{"compound": "AgNiF3", "space_group": "Pnma", "method": "r2SCAN+U", "rms displacement of Ag along the a axis at 298 K [angstrom]": 0.126, "rms displacement of Ag along the b axis at 298 K [angstrom]": 0.120, "root-mean-square displacement of silver along the c axis at 298 K [angstrom]": 0.116, "rms displacement of Ni along the a axis at 298 K [angstrom]": 0.079, "rms displacement of Ni along the b axis at 298 K [angstrom]": 0.079, "root-mean-square displacement of nickel along the c axis at 298 K [angstrom]": 0.078}
{"compound": "Tm(SeO3)F", "space_group": "P21/c, monoclinic", "method": "DFT-r2SCAN", "rms displacement of O along the a axis at 298 K [angstrom]": 0.079, "rms displacement of O along the b axis at 298 K [angstrom]": 0.097, "root-mean-square displacement of oxygen along the c axis at 298 K [angstrom]": 0.106, "rms displacement of F along the a axis at 298 K [angstrom]": 0.129, "rms displacement of F along the b axis at 298 K [angstrom]": 0.088, "root-mean-square displacement of fluorine along the c axis at 298 K [angstrom]": 0.080}
{"compound": "SnSO4", "space_group": "Pnma", "method": "r2SCAN+rVV10", "rms displacement of Sn along the a axis at 298 K [angstrom]": 0.131, "rms displacement of Sn along the b axis at 298 K [angstrom]": 0.131, "root-mean-square displacement of tin along the c axis at 298 K [angstrom]": 0.144, "rms displacement of S along the a axis at 298 K [angstrom]": 0.117, "rms displacement of S along the b axis at 298 K [angstrom]": 0.103, "root-mean-square displacement of sulfur along the c axis at 298 K [angstrom]": 0.116}
{"compound": "Sr2CaSe3", "space_group": "P-3m1, trigonal", "method": "r2SCAN+rVV10", "root-mean-square displacement of strontium along the c axis at 298 K [angstrom]": 0.096, "u_rms of Sr perpendicular to c at 298 K [angstrom]": 0.095, "root-mean-square displacement of calcium along the c axis at 298 K [angstrom]": 0.098, "u_rms of Ca perpendicular to c at 298 K [angstrom]": 0.101, "root-mean-square displacement of selenium along the c axis at 298 K [angstrom]": 0.094, "u_rms of Se perpendicular to c at 298 K [angstrom]": 0.094}